DFT results

compound & system & method & principal ¹³C hyperfine coupling constant of smallest magnitude [MHz] & ¹³C hyperfine tensor eigenvalue with the second-largest absolute value [MHz] & largest-magnitude principal component of the carbon-13 HFC tensor [MHz] & core contribution to A$_{iso}$(¹³C) [MHz] \\
\hline
4H-SiC & complex formed by a Si monovacancy and a Ti substitutional on Si, 4H polytype, charge -2, spin 1, on the hexagonal site of Si and the quasi-cubic site of Si, about Cs symmetry, nucleus: C with 3 Si at 1.83 Å, with the most spin, mean of 2 alike & HSE06 & 39.1 & 39.8 & 110 & -26.8 \\